* Hf4Nb2C3N3 (P2/m), neutral Hf vacancy (site 2 of 2), 24-atom cell: DFT (PBEsol) density of states within about 0.4 eV of the Fermi energy 0.255 states/eV per atom
* beta-MoB, Au_Mo, 7.14% Au doping: DFT (PBEsol) density of states within about 0.4 eV of the Fermi energy 0.429 states/eV per atom
* ScTi2Fe3 (P4/mmm), W substituting for Ti, 1 in 8: r2SCAN+rVV10 density of states within about 0.4 eV of the Fermi energy 0.324 states/eV per atom
* AlPtTi (P6₃/mmc): BEEF-vdW density of states within about 0.4 eV of the Fermi energy 0.758 states/eV per atom
* In₈N₃Sb₅ (Cm), neutral V_In (site 1 of 8), 48-atom supercell: SOGGA density of states within about 0.4 eV of the Fermi energy 0.284 states/eV per atom
* Co₂Sc₂Si (P-1), neutral V_Co, 30-atom supercell: DFT (PBEsol) density of states within about 0.4 eV of the Fermi energy 0.841 states/eV per atom
* AlGaNiRu (Pmmm), neutral Ni_Al, 32-atom supercell: DFT (PBEsol) density of states within about 0.4 eV of the Fermi energy 0.372 states/eV per atom
* SnWS₃Se (Pmm2): DFT (LDA) density of states within about 0.4 eV of the Fermi energy 0.387 states/eV per atom